Simulation summary

Within PBE0-D3(BJ)//ωB97X-D3(BJ), the gas-phase abstraction SiH3N(CH3)2 + OH → SiH2N(CH3)2 + H2O is found to have a reaction enthalpy ΔHr (298 K) of -125.9 kJ mol⁻¹.
Within r²SCAN-D4//ωB97X-D3(BJ), electron-impact ion-pair formation from gas-phase NbO(OH) giving Nb(OH)⁺ and O⁻ (remark: not checked against measurements) is found to have a 0 K thermochemical limit for the reaction of 12.68 eV.
Within HSE, an O vacancy with added Cl near the interface of amorphous HfO2 on amorphous In2O3 (5.4 Å into the amorphous HfO2 from interface 1) (remark: one site in one model; a nearby site is lower; a lower state of another sort isn't counted; a lower structure may be missing; not checked against measurements) is found to have a passivation reaction energy referenced to Cl2 molecules, with the Fermi level at mid-gap of amorphous In2O3 (negative = exothermic) of -0.72 eV and a reaction energy of passivation by HCl with release of 1/2 H2, Fermi level at midgap of amorphous In2O3 (negative = exothermic) of 0.26 eV.
Within transition-state theory on ωB97M-V//r²SCAN+rVV10, the reaction [C2H3O2]* + HfCp2Cl2 → Cl* + [C2H3O2]Hf(C5H5)2Cl* (HfCp2Cl2 = dichlorobis(cyclopentadienyl)hafnium) at a full inhibitor layer of acetic acid (bound by AcOH + OH* → C2H3O2* + H2O; 6.7 per nm²), less one molecule per cell, on amorphous HfO2 with 6.7 OH/nm² (cell footprint 1.19 nm², gas pressure set to 10 Pa) (remark: not checked against measurements; an unconfirmed saddle; one patch of a glass that a learned potential made; the product can fall back, so it assumes a further step that takes 1 s; with estimated vibrations) is found to have a log10 of the net rate per site in s⁻¹ at 150 °C, for this reaction in the absence of competing ones of -14.1, a log10 of the net rate per site in s⁻¹ at 250 °C, for this reaction in the absence of competing ones of -14.0 and a log10 of the net rate per site in s⁻¹ at 350 °C, for this reaction in the absence of competing ones of -13.9.
Within DD-PBE0, an O-O dimer formed by self-trapped holes (peroxide, defect charge +2) in a-InGaZnO4 (on atoms within a few Å of an O site at the top of the valence band, originally bonded to Zn at 1.97 Å, Ga at 1.99 Å, In at 2.13 Å, Zn at 2.16 Å, Fermi level at the conduction band minimum, against the perfect film) (remark: a learned potential made the glass; not checked against measurements, and a related check on crystals missed; one site in one model) is found to have a formation energy in charge state +2 of 4.00 eV.
An ordered monolayer of the phosphonic acid C8H19O3P (R-PO(OH)2 → RPO3* + H2, R = octyl) on clean W(110) (packing density 4.04 molecules/nm², 2 per supercell) was studied in BEEF-vdW on rev-vdW-DF2 geometries (remark: not checked against measurements), where its energy of reaction per attached molecule starting from the unfunctionalised substrate and the gas (negative if downhill) equals -3.48 eV and its WF of the uncoated surface equals 5.07 eV.
The reaction Cl* + SiMe3(NMe2) → NMe2* + SiMe3Cl (SiMe3(NMe2) = (dimethylamino)trimethylsilane) on β-Si3N4(0001) (surface coverage per nm²: 6.0 Cl, 6.0 NH) (surface cell area 1.50 nm²) was studied in optB88-vdW//r²SCAN+rVV10 (remark: not checked against measurements), where its ΔE_rxn (separated reactants → adsorbed products) equals -0.65 eV, its ΔE_rxn (separated reactants → separated products) equals -0.22 eV and its energy required to desorb the gaseous product equals 0.43 eV.
Within r²SCAN+rVV10, a 6-atom Sb cluster on Si(111), with one H on each top Si atom (lowest heaped or upright form) is found to have a shortest Sb-Sb distance in the cluster of 2.85 angstrom, a shortest adsorbate–H(surface) distance of 2.91 angstrom, a Σq_Bader over the cluster atoms of 0.07 e, a cluster net spin magnetic moment from Hirshfeld analysis of 0.0 Bohr magnetons and an E_adh (vs. isolated cluster at its as-adsorbed geometry, positive if bound) of 0.61 eV.